Simulation summary

| crystal | space group | case | theory | Seebeck coefficient at 300 K and a carrier concentration of 1e+18 cm⁻³ [μV/K] | Seebeck coefficient at 300 K and a carrier concentration of 1e+19 cm⁻³ [μV/K] | Seebeck coefficient at 300 K and a carrier concentration of 1e+20 cm⁻³ [μV/K] | Seebeck coefficient at 300 K and a carrier concentration of 1e+21 cm⁻³ [μV/K] |
|---|---|---|---|---|---|---|---|
| orthorhombic H6 Li2 N3 Rb1 | Cmcm | hole carriers | HSE06 + spin-orbit coupling | 650 | 452 | 257 | 83 |